Crystal; System; Functional; Shortest adsorbate-surface Rh-Rh bond length [Å]; Shortest adsorbate-to-substrate C–Rh bond distance [Å]; Shortest adsorbate-to-substrate O–Rh bond distance [Å]; d_max(C-C) within the adsorbate [Å]; Intra-adsorbate Rh–O bond length [Å]; Longest carbon-oxygen bond length in the adsorbate [Å]
Rh(acac)(cod) adsorbed on Rh(111) precovered with 3.8 NH per nm²; 1.57 nm² cell, acac: acetylacetonate, cod: 1,5-cyclooctadiene; rev-vdW-DF2; 3.05; 2.14; 2.10; 1.54; 2.10; 1.39